Simulation summary

single gas-phase pair of neutral Ne and Al atoms, b = 0 trajectory on the lowest electronic state found, as a function of relative translational energy by scalar-relativistic CCSD(T) (remark: not checked against measurements) => distance of closest approach (at 1000 eV) 0.3344 Å, distance of closest approach (at 3000 eV) 0.2022 Å